Within transition-state theory with Eckart tunneling on PBE0-D3(BJ)//ωB97X-D3(BJ), the gas-phase reaction Hf(CH3O)3Cp + SiH(NH2)3 → HfH(CH3O)3 + Si(NH2)3(cyclo[CHCHCHCHCH]) (second reactant: a molecular model of a hydride on nitride; surface modeled: silicon nitride) (remark: not checked against measurements; another of the model's groups binds in the highest saddle, which may lie too low) is found to have a log10 of the rate constant in cm³ molecule⁻¹ s⁻¹ (100 °C, high-pressure limit) of -29.7, a log10 of the rate constant in cm³ molecule⁻¹ s⁻¹ (200 °C, high-pressure limit) of -27.0, a log10 of the rate constant in cm³ molecule⁻¹ s⁻¹ (300 °C, high-pressure limit) of -25.2 and a log10 of the rate constant in cm³ molecule⁻¹ s⁻¹ (400 °C, high-pressure limit) of -23.9. Within transition-state theory with Eckart tunneling on PBE0-D3(BJ)//ωB97X-D3(BJ), the gas-phase reaction HfCp2Cl2 + SiH(OSiH3)3 → HfHCp2Cl + SiCl(OSiH3)3 (second reactant: a molecular model of a hydride; surface modeled: silica) (remark: not checked against measurements; part of the path wasn't followed, so the barrier may be higher) is found to have a log10 of the rate constant in cm³ molecule⁻¹ s⁻¹ (100 °C, high-pressure limit) of -28.1, a log10 of the rate constant in cm³ molecule⁻¹ s⁻¹ (200 °C, high-pressure limit) of -25.7, a log10 of the rate constant in cm³ molecule⁻¹ s⁻¹ (300 °C, high-pressure limit) of -24.1 and a log10 of the rate constant in cm³ molecule⁻¹ s⁻¹ (400 °C, high-pressure limit) of -23.0. Within transition-state theory with Eckart tunneling on PW6B95-D3(BJ)//ωB97X-D3(BJ), the insertion reaction RhCl(CO)₂ + SiF₂ → Rh(SiClF₂)(CO)₂ in the gas phase (remark: the same calculation in ωB97M-V missed its lab check on rates; in ωB97M-V at 300 °C it's limited by collisions, so only an upper bound; overstated, as the saddle lies below the reactants; may be far slower at low pressure) is found to have a log10 of the rate constant in cm³ molecule⁻¹ s⁻¹ (100 °C, high-pressure limit) of -9.5, a log10 of the rate constant in cm³ molecule⁻¹ s⁻¹ (200 °C, high-pressure limit) of -9.5, a log10 of the rate constant in cm³ molecule⁻¹ s⁻¹ (300 °C, high-pressure limit) of -9.4 and a log10 of the rate constant in cm³ molecule⁻¹ s⁻¹ (400 °C, high-pressure limit) of -9.4. Within transition-state theory with Eckart tunneling on PBE0-D3(BJ)//ωB97X-D3(BJ), the gas-phase ligand-exchange reaction WF₆ + SiH₂Cl₂ → WClF₅ + SiH₂ClF (remark: not checked against measurements) is found to have a log10 of the rate constant in cm³ molecule⁻¹ s⁻¹ (100 °C, high-pressure limit) of -32.2, a log10 of the rate constant in cm³ molecule⁻¹ s⁻¹ (200 °C, high-pressure limit) of -28.5, a log10 of the rate constant in cm³ molecule⁻¹ s⁻¹ (300 °C, high-pressure limit) of -26.0 and a log10 of the rate constant in cm³ molecule⁻¹ s⁻¹ (400 °C, high-pressure limit) of -24.3. Within transition-state theory with Eckart tunneling on PW6B95-D3(BJ)//ωB97X-D3(BJ), the gas-phase ligand-exchange reaction CuCl + Si₂H₆ → CuH + SiH₃SiH₂Cl (remark: not checked against measurements) is found to have a log10 of the rate constant in cm³ molecule⁻¹ s⁻¹ (100 °C, high-pressure limit) of -14.7, a log10 of the rate constant in cm³ molecule⁻¹ s⁻¹ (200 °C, high-pressure limit) of -14.2, a log10 of the rate constant in cm³ molecule⁻¹ s⁻¹ (300 °C, high-pressure limit) of -14.0 and a log10 of the rate constant in cm³ molecule⁻¹ s⁻¹ (400 °C, high-pressure limit) of -13.8. the gas-phase reaction Si(CH3)2(N(CH3)2)2 + SiH(NH2)3 → SiH(CH3)2(N(CH3)2) + Si(NH2)3(N(CH3)2) (second reactant: a molecular model of a hydride on nitride; surface modeled: silicon nitride) was studied in transition-state theory with Eckart tunneling on PW6B95-D3(BJ)//ωB97X-D3(BJ) (remark: not checked against measurements), where its log10 of the rate constant in cm³ molecule⁻¹ s⁻¹ (100 °C, high-pressure limit) equals -29.6, its log10 of the rate constant in cm³ molecule⁻¹ s⁻¹ (200 °C, high-pressure limit) equals -27.0, its log10 of the rate constant in cm³ molecule⁻¹ s⁻¹ (300 °C, high-pressure limit) equals -25.2 and its log10 of the rate constant in cm³ molecule⁻¹ s⁻¹ (400 °C, high-pressure limit) equals -24.0. the gas-phase reaction Hf(CH3O)3Cp + cyclo[NHSiH2NHSiH2] → Hf(cyclo[NSiH2NHSiH2])(CH3O)2Cp + CH3OH (second reactant: a molecular model of a silazane ring of two Si; surface modeled: silicon nitride) was studied in transition-state theory with Eckart tunneling on PBE0-D3(BJ)//ωB97X-D3(BJ) (remark: not checked against measurements; a structure keeps a stray imaginary mode), where its log10 of the rate constant in cm³ molecule⁻¹ s⁻¹ (100 °C, high-pressure limit) equals -21.4, its log10 of the rate constant in cm³ molecule⁻¹ s⁻¹ (200 °C, high-pressure limit) equals -20.3, its log10 of the rate constant in cm³ molecule⁻¹ s⁻¹ (300 °C, high-pressure limit) equals -19.6 and its log10 of the rate constant in cm³ molecule⁻¹ s⁻¹ (400 °C, high-pressure limit) equals -19.0. Within transition-state theory with Eckart tunneling on r2SCAN-D4//ωB97X-D3(BJ), the oxidative addition CuCl(g) + CH₄(g) → CuH(CH₃)Cl(g) (remark: the same calculation in ωB97M-V missed its lab check on rates; needs a change of spin, so may be far slower; may be far slower at low pressure; a path in another spin may be far faster) is found to have a log10 of the rate constant in cm³ molecule⁻¹ s⁻¹ (100 °C, triplet path, high-pressure limit) of -48.1, a log10 of the rate constant in cm³ molecule⁻¹ s⁻¹ (200 °C, triplet path, high-pressure limit) of -40.1, a log10 of the rate constant in cm³ molecule⁻¹ s⁻¹ (300 °C, triplet path, high-pressure limit) of -34.9 and a log10 of the rate constant in cm³ molecule⁻¹ s⁻¹ (400 °C, triplet path, high-pressure limit) of -31.1. Within transition-state theory with Eckart tunneling on PW6B95-D3(BJ)//ωB97X-D3(BJ), the gas-phase conversion of Si(CH₃)₄ to CH₃Si(CH₃)₂SiH₃ via silylation by SiH₄ with release of CH₄ (remark: not checked against measurements) is found to have a log10 of the rate constant in cm³ molecule⁻¹ s⁻¹ (100 °C, high-pressure limit) of -56.5, a log10 of the rate constant in cm³ molecule⁻¹ s⁻¹ (200 °C, high-pressure limit) of -47.2, a log10 of the rate constant in cm³ molecule⁻¹ s⁻¹ (300 °C, high-pressure limit) of -41.0 and a log10 of the rate constant in cm³ molecule⁻¹ s⁻¹ (400 °C, high-pressure limit) of -36.7. Within transition-state theory with Eckart tunneling on r2SCAN-D4//ωB97X-D3(BJ), the gas-phase ligand-exchange reaction WCl₅ + SiH₂I₂ → WCl₄I + SiH₂ClI (remark: not checked against measurements; strong spin-orbit coupling is left out) is found to have a log10 of the rate constant in cm³ molecule⁻¹ s⁻¹ (100 °C, high-pressure limit) of -23.1, a log10 of the rate constant in cm³ molecule⁻¹ s⁻¹ (200 °C, high-pressure limit) of -21.5, a log10 of the rate constant in cm³ molecule⁻¹ s⁻¹ (300 °C, high-pressure limit) of -20.4 and a log10 of the rate constant in cm³ molecule⁻¹ s⁻¹ (400 °C, high-pressure limit) of -19.6. the gas-phase reaction Ir(acac)(COD) + SiH₄ → IrH(SiH₃)(acac)(COD) (acac: acetylacetonate, cod: 1,5-cyclooctadiene) was studied in transition-state theory with Eckart tunneling on r2SCAN-D4//ωB97X-D3(BJ) (remark: the same calculation in ωB97M-V missed its lab check on rates; may be far slower at low pressure), where its log10 of the rate constant in cm³ molecule⁻¹ s⁻¹ (100 °C, high-pressure limit) equals -17.5, its log10 of the rate constant in cm³ molecule⁻¹ s⁻¹ (200 °C, high-pressure limit) equals -16.7, its log10 of the rate constant in cm³ molecule⁻¹ s⁻¹ (300 °C, high-pressure limit) equals -16.2 and its log10 of the rate constant in cm³ molecule⁻¹ s⁻¹ (400 °C, high-pressure limit) equals -15.7. the gas-phase reaction Mo(MeCp)(CO)(NO) + cyclo[NHSiH2NHSiH2] → MoH(cyclo[NSiH2NHSiH2])(MeCp)(CO)(NO) (second reactant: a molecular model of a silazane ring of two Si; surface modeled: silicon nitride) was studied in transition-state theory with Eckart tunneling on r2SCAN-D4//ωB97X-D3(BJ) (remark: not checked against measurements; a structure keeps a stray imaginary mode; overstated, as the saddle lies below the reactants; the pair may be trapped as a complex), where its log10 of the rate constant in cm³ molecule⁻¹ s⁻¹ (100 °C, high-pressure limit) equals -10.0, its log10 of the rate constant in cm³ molecule⁻¹ s⁻¹ (200 °C, high-pressure limit) equals -11.0, its log10 of the rate constant in cm³ molecule⁻¹ s⁻¹ (300 °C, high-pressure limit) equals -11.7 and its log10 of the rate constant in cm³ molecule⁻¹ s⁻¹ (400 °C, high-pressure limit) equals -12.2. the gas-phase abstraction Ru(PhEt)(chd) + OH → Ru(cyclo[C(CHCH3)CHCHCHCHCH])(chd) + H2O (PhEt: ethylbenzene, chd: 1,3-cyclohexadiene) was studied in transition-state theory with Eckart tunneling on PBE0-D3(BJ)//ωB97X-D3(BJ) (remark: not checked against measurements; in ωB97M-V at 300 °C it's limited by collisions, so only an upper bound; overstated, as the saddle lies below the reactants; a second search found a slower path, over a saddle), where its log10 of the rate constant in cm³ molecule⁻¹ s⁻¹ (100 °C, high-pressure limit) equals -9.3, its log10 of the rate constant in cm³ molecule⁻¹ s⁻¹ (200 °C, high-pressure limit) equals -9.2, its log10 of the rate constant in cm³ molecule⁻¹ s⁻¹ (300 °C, high-pressure limit) equals -9.2 and its log10 of the rate constant in cm³ molecule⁻¹ s⁻¹ (400 °C, high-pressure limit) equals -9.2. the gas-phase silylation Ti(CH3)Cl3 + Si2H6 → Ti(SiH3)(CH3)Cl2 + SiH3Cl was studied in transition-state theory with Eckart tunneling on ωB97M-V//ωB97X-D3(BJ) (remark: not checked against measurements), where its log10 of the rate constant in cm³ molecule⁻¹ s⁻¹ (100 °C, high-pressure limit) equals -39.1, its log10 of the rate constant in cm³ molecule⁻¹ s⁻¹ (200 °C, high-pressure limit) equals -34.0, its log10 of the rate constant in cm³ molecule⁻¹ s⁻¹ (300 °C, high-pressure limit) equals -30.7 and its log10 of the rate constant in cm³ molecule⁻¹ s⁻¹ (400 °C, high-pressure limit) equals -28.3. the gas-phase oxidative addition Rh(MeCp) + NH3 → RhH(MeCp)(NH2) was studied in transition-state theory with Eckart tunneling on PBE0-D3(BJ)//ωB97X-D3(BJ) (remark: the same calculation in ωB97M-V missed its lab check on rates; needs a change of spin, so may be far slower; may be far slower at low pressure), where its log10 of the rate constant in cm³ molecule⁻¹ s⁻¹ (100 °C, triplet path, high-pressure limit) equals -14.2, its log10 of the rate constant in cm³ molecule⁻¹ s⁻¹ (200 °C, triplet path, high-pressure limit) equals -14.0, its log10 of the rate constant in cm³ molecule⁻¹ s⁻¹ (300 °C, triplet path, high-pressure limit) equals -13.8 and its log10 of the rate constant in cm³ molecule⁻¹ s⁻¹ (400 °C, triplet path, high-pressure limit) equals -13.7. the gas-phase ligand-exchange reaction TiCl₄ + SiH₂I₂ → TiCl₃I + SiH₂ClI was studied in transition-state theory with Eckart tunneling on PW6B95-D3(BJ)//ωB97X-D3(BJ) (remark: not checked against measurements), where its log10 of the rate constant in cm³ molecule⁻¹ s⁻¹ (100 °C, high-pressure limit) equals -27.5, its log10 of the rate constant in cm³ molecule⁻¹ s⁻¹ (200 °C, high-pressure limit) equals -24.9, its log10 of the rate constant in cm³ molecule⁻¹ s⁻¹ (300 °C, high-pressure limit) equals -23.1 and its log10 of the rate constant in cm³ molecule⁻¹ s⁻¹ (400 °C, high-pressure limit) equals -21.8. the gas-phase abstraction MoCl5 + H → MoCl4 + HCl was studied in transition-state theory with Eckart tunneling on PBE0-D3(BJ)//ωB97X-D3(BJ) (remark: not checked against measurements), where its log10 of the rate constant in cm³ molecule⁻¹ s⁻¹ (100 °C, high-pressure limit) equals -9.8, its log10 of the rate constant in cm³ molecule⁻¹ s⁻¹ (200 °C, high-pressure limit) equals -9.9, its log10 of the rate constant in cm³ molecule⁻¹ s⁻¹ (300 °C, high-pressure limit) equals -9.9 and its log10 of the rate constant in cm³ molecule⁻¹ s⁻¹ (400 °C, high-pressure limit) equals -9.9. the abstraction MoCl₄(g) + SiH₃(g) → MoCl₃(g) + SiH₃Cl(g) was studied in transition-state theory with Eckart tunneling on CCSD(T)//ωB97X-D3(BJ) (remark: not checked against measurements; in ωB97M-V at 300 °C it's limited by collisions, so only an upper bound; overstated, as the saddle lies below the reactants; its basis overbinds saddles with such heavy atoms, so the barrier is probably too low), where its log10 of the rate constant in cm³ molecule⁻¹ s⁻¹ (100 °C, high-pressure limit) equals -9.4, its log10 of the rate constant in cm³ molecule⁻¹ s⁻¹ (200 °C, high-pressure limit) equals -9.9, its log10 of the rate constant in cm³ molecule⁻¹ s⁻¹ (300 °C, high-pressure limit) equals -10.4 and its log10 of the rate constant in cm³ molecule⁻¹ s⁻¹ (400 °C, high-pressure limit) equals -10.9. the gas-phase protolysis RhCp(CO)2 + CH3OH → Rh(CH3O)(CO)2 + CpH was studied in transition-state theory with Eckart tunneling on ωB97M-V//ωB97X-D3(BJ) (remark: this method missed its lab check on rates), where its log10 of the rate constant in cm³ molecule⁻¹ s⁻¹ (100 °C, high-pressure limit) equals -33.3, its log10 of the rate constant in cm³ molecule⁻¹ s⁻¹ (200 °C, high-pressure limit) equals -28.0, its log10 of the rate constant in cm³ molecule⁻¹ s⁻¹ (300 °C, high-pressure limit) equals -24.9 and its log10 of the rate constant in cm³ molecule⁻¹ s⁻¹ (400 °C, high-pressure limit) equals -23.1. the abstraction SiH₂I₂(g) + CH₃(g) → SiHI₂(g) + CH₄(g) was studied in transition-state theory with Eckart tunneling on r2SCAN-D4//ωB97X-D3(BJ), where its log10 of the rate constant in cm³ molecule⁻¹ s⁻¹ (100 °C, high-pressure limit) equals -13.0, its log10 of the rate constant in cm³ molecule⁻¹ s⁻¹ (200 °C, high-pressure limit) equals -12.9, its log10 of the rate constant in cm³ molecule⁻¹ s⁻¹ (300 °C, high-pressure limit) equals -12.7 and its log10 of the rate constant in cm³ molecule⁻¹ s⁻¹ (400 °C, high-pressure limit) equals -12.6. gas-phase SiH₂Cl₂ activation by Ru(dmbd)(CO)₂ to form the oxidative addition product Ru(SiH₂Cl)(dmbd)Cl(CO)₂ (dmbd: 2,3-dimethylbutadiene) was studied in transition-state theory with Eckart tunneling on ωB97M-V//ωB97X-D3(BJ) (remark: this method missed its lab check on rates; part of the path wasn't followed, so the barrier may be higher; overstated, as the saddle lies below the reactants; may be far slower at low pressure), where its log10 of the rate constant in cm³ molecule⁻¹ s⁻¹ (100 °C, high-pressure limit) equals -15.6, its log10 of the rate constant in cm³ molecule⁻¹ s⁻¹ (200 °C, high-pressure limit) equals -15.7, its log10 of the rate constant in cm³ molecule⁻¹ s⁻¹ (300 °C, high-pressure limit) equals -15.8 and its log10 of the rate constant in cm³ molecule⁻¹ s⁻¹ (400 °C, high-pressure limit) equals -15.8. the oxidative addition of CH₄ to Ir(acac)(CO)₂ to form IrH(acac)(CH₃)(CO)₂ in the gas phase (acac: acetylacetonate) was studied in transition-state theory with Eckart tunneling on r2SCAN-D4//ωB97X-D3(BJ) (remark: the same calculation in ωB97M-V missed its lab check on rates; may be far slower at low pressure), where its log10 of the rate constant in cm³ molecule⁻¹ s⁻¹ (100 °C, high-pressure limit) equals -34.7, its log10 of the rate constant in cm³ molecule⁻¹ s⁻¹ (200 °C, high-pressure limit) equals -29.9, its log10 of the rate constant in cm³ molecule⁻¹ s⁻¹ (300 °C, high-pressure limit) equals -26.8 and its log10 of the rate constant in cm³ molecule⁻¹ s⁻¹ (400 °C, high-pressure limit) equals -24.6. the gas-phase oxidative addition Rh(C2H4)2(acac) + H2 → RhH2(C2H4)2(acac) (acac: acetylacetonate) was studied in transition-state theory with Eckart tunneling on ωB97M-V//ωB97X-D3(BJ) (remark: this method missed its lab check on rates; may be far slower at low pressure), where its log10 of the rate constant in cm³ molecule⁻¹ s⁻¹ (100 °C, high-pressure limit) equals -21.8, its log10 of the rate constant in cm³ molecule⁻¹ s⁻¹ (200 °C, high-pressure limit) equals -19.6, its log10 of the rate constant in cm³ molecule⁻¹ s⁻¹ (300 °C, high-pressure limit) equals -18.2 and its log10 of the rate constant in cm³ molecule⁻¹ s⁻¹ (400 °C, high-pressure limit) equals -17.1. the gas-phase ligand-exchange reaction BBr₃ + AlH₃ → BHBr₂ + AlH₂Br was studied in transition-state theory with Eckart tunneling on ωB97M-V//ωB97X-D3(BJ) (remark: not checked against measurements; in ωB97M-V at 300 °C it's limited by collisions, so only an upper bound; overstated, as the saddle lies below the reactants), where its log10 of the rate constant in cm³ molecule⁻¹ s⁻¹ (100 °C, high-pressure limit) equals -9.4, its log10 of the rate constant in cm³ molecule⁻¹ s⁻¹ (200 °C, high-pressure limit) equals -9.3, its log10 of the rate constant in cm³ molecule⁻¹ s⁻¹ (300 °C, high-pressure limit) equals -9.3 and its log10 of the rate constant in cm³ molecule⁻¹ s⁻¹ (400 °C, high-pressure limit) equals -9.2.